According to HSE, the (110) surface plane of Mn₂Fe₃Co₂ (C2/m, no. 12) (3.8 Å film) has a near-Fermi-level density of states (DOS, window half-width ≈ 0.2 eV) of 0.301 states/eV per atom, a spin polarization P close to the Fermi level of -3.65 % and a largest single-site spin moment (m_max) of 4.185 μB. At the GGA-PBEsol level, the (010) surface plane of Nb₅V (C2/m, no. 12) (20.4 Å film) shows a near-Fermi-level density of states (DOS, window half-width ≈ 0.2 eV) of 1.443 states/eV per atom. At the BLYP+SOC level, the (001) surface plane of Tl₂RuCl₂Br₄ (C2/m, no. 12) (5.8 Å film) shows a near-Fermi-level density of states (DOS, window half-width ≈ 0.2 eV) of 0.593 states/eV per atom, a largest single-site spin moment (m_max) of 1.347 μB and a maximum absolute local orbital moment of 0.199 μB. At the r²SCAN level, a thin (110)-oriented layer of Ca₂Pd₂In₃ (about 8 Å thick (on the ordered crystal's own axes)) shows a near-Fermi-level density of states (DOS, window half-width ≈ 0.2 eV) of 0.470 states/eV per atom. According to r²SCAN, the (001) surface plane of BaCuSi (P2₁3, no. 198) (13.1 Å film) has a near-Fermi-level density of states (DOS, window half-width ≈ 0.2 eV) of 0.581 states/eV per atom. At the rMS-RPBEl level, the (10-11) surface of PdCu2Sn4 (R-3m) (3.7 Å film) shows a near-Fermi-level density of states (DOS, window half-width ≈ 0.2 eV) of 0.391 states/eV per atom. At the DFT-LDA level, PdPtGe (P3m1) shows a near-Fermi-level density of states (DOS, window half-width ≈ 0.2 eV) of 0.291 states/eV per atom. At the GGA-PBEsol level, the (110) surface of Zr2Ta2Rh (I4/mmm) (7.0 Å film) shows a near-Fermi-level density of states (DOS, window half-width ≈ 0.2 eV) of 1.158 states/eV per atom. According to vdW-DF3-opt1, the (010) surface plane of WSb₂S (C2/m, no. 12) (7.9 Å film) has a near-Fermi-level density of states (DOS, window half-width ≈ 0.2 eV) of 0.529 states/eV per atom. At the r2SCAN+SOC level, the (10-10) surface plane of Rh₃Sn (P6₃/mmc, no. 194) (4.8 Å film) shows a near-Fermi-level density of states (DOS, window half-width ≈ 0.2 eV) of 1.115 states/eV per atom. Experimentally, NpAs (Fm-3m) has an ordered moment of 2.5 μB (NaCl type, for Np). According to HSE, NpAs (Fm-3m, no. 225) has a near-Fermi-level density of states (DOS, window half-width ≈ 0.2 eV) of 0.600 states/eV per atom, a spin polarization P close to the Fermi level of 64.45 % and a largest single-site spin moment (m_max) of 3.362 μB. At the r2SCAN+rVV10 level, the (100) surface of V3Ru4Ni (I4/mmm) (4.2 Å film) shows a near-Fermi-level density of states (DOS, window half-width ≈ 0.2 eV) of 1.328 states/eV per atom.